Computed values

crystal; space group; system; functional; isotropic ¹³C hyperfine coupling a [MHz]; axial ¹³C hyperfine coupling b (A∥ = a + 2b) [MHz]; net spin on the atom (in its Voronoi cell) [electrons]; net s spin on the atom (in its PAW sphere) [electrons]; net p spin on the atom (in its PAW sphere) [electrons]
cubic C; Fd-3m; Sn-O pair (Sn_C–O_C), charge -1, spin 1/2, about C1 symmetry, nucleus: C with 4 C at 1.52 to 1.55 Å, 2.28 Å from the atom with the most spin; DFT-HSE06; 55.1; 5.03; 0.046; 0.008; 0.023